Simulation summary

Mg3Rh (P63cm, hexagonal), hydrogen interstitial by DFT-r2SCAN -> binding energy of a single interstitial H atom 0.33 eV, effective volume of one added hydrogen atom 2.8 Å³, difference in total cell magnetic moment (with minus without one interstitial H atom) 0.00 Bohr magnetons